Simulation summary

Q: What does DFT-r2SCAN give for Sn3Zr in Cmcm, no. 63?
A: The mean Bader charge on zirconium atoms is 1.28 e and the mean Bader charge on tin atoms is -0.43 e.

Task: estimate the DFT-r2SCAN result for Hf2PZn in P21/m, no. 11.
Answer: colour parameter L* 74, a* 1, CIELAB b* (+ yellow, − blue) 3 and chroma C* 3

Task: estimate the r2SCAN+rVV10 shifted to the HSE06 gap result for wurtzite cadmium telluride in P63mc, no. 186.
Answer: ordinary refractive index at 589 nm 2.94 and refractive index nc at 589 nm 2.97
Experimentally, CdTe (zincblende, F-43m) has a refractive index of 2.75 (at 1400 nm, 300 K) and a refractive index of 2.7 (298 K).

Task: estimate the DFT-r2SCAN result for Zr5Pd in P4/mmm.
Answer: bare intraband plasma frequency ħω_p 4.12 eV, lowest of the three principal unscreened plasma energies 2.98 eV, lowest plasmon excitation energy 15.59 eV, quasi-static Q_LSPR (−ε1/ε2) at 633 nm 0.34, opaque-surface solar absorptance α_sol 35 % and luminous transmittance of a 10 nm thick film 23 %

Task: estimate the DFT-r2SCAN result for LaNi10Y in Pmmm, no. 47.
Answer: formation energy per atom -0.3 eV atom⁻¹

Task: estimate the DFT-r2SCAN result for Ga7IrLa2 in P-4m2, no. 115.
Answer: mean Bader charge on lanthanum atoms 1.48 e, mean Bader charge on iridium atoms -1.37 e and mean Bader charge on gallium atoms -0.23 e

Q: What does r2SCAN+rVV10 give for ClEuI in Pnma, no. 62?
A: The net spin moment is 2.3 μB per atom.

Q: What does DFT-r2SCAN give for Au2Ca3Zn4 in C2/m, no. 12?
A: The DOS at EF is 0.55 per eV per atom.